Simulation summary

We ran finite-field PBEsol on those unreacted Si-H bonds that were held in place (6 per cell) around the step SnCl4(g) → SnCl3* + Cl* (at two bonded surface atoms (bare Si and bare Si)) on otherwise H-terminated Si(110) (1.3 nm² cell) (remark: not checked against measurements; the product may have lower forms; each bond is taken as a local mode) and found that its summed IR stretch intensity (after the step, E ⊥ surface) is 16 km/mol.